Q: What does GGA-PBEsol give for Cr substituting for Ti in α-Ti in P63/mmc (1 in 36)?
A: The unit cell dimension a is 2.894 Å, the cell parameter along the c axis is 4.577 Å, the mean dopant–neighbour distance over the 12 closest atoms is 2.833 Å and the relative change in mean atomic volume is -0.711 %.